DFT results

[PBEsol on r2SCAN+rVV10 geometries] a free-standing (0001) film of 6 cation layers cut from wurtzite (P63mc) AlN, 2×2 cell, with 1 × (OH⁻ added on the positive face and H⁺ added on the negative face) per 33 Å² cell (remark: not checked against measurements; unsure, as the film's gap is nearly or fully closed in r2SCAN+rVV10; includes the effect of the field from its faces' net charge; it may have no barrier to the lower form; only metastable): surface excess energy per unit area relative to the parent crystal and gaseous H2O at 0 K, averaged over both sides = 2.225 J m-2, energy relative to bulk wurtzite (P63mc) and isolated H2O at 0 K = 385.7 meV per cation
[LDA on r2SCAN+rVV10 geometries] a free-standing (101) film of 8 cation layers cut from polar orthorhombic (Pca21) Hf0.5Zr0.5O2, polar axis c, Hf and Zr in alternate planes, with 3 × (O replaced by 2 F) on each face per 37 Å² cell (remark: not checked against measurements; includes the effect of the field from its faces' net charge; it may have no barrier to the lower form; only metastable): area-normalized excess energy ΔE/2A (average of both faces, relative to the crystal and free HF and H2O at 0 K) = -0.878 J m-2, E_form referenced to monoclinic P21/c bulk and free molecular HF and H2O at 0 K = -208.9 meV per cation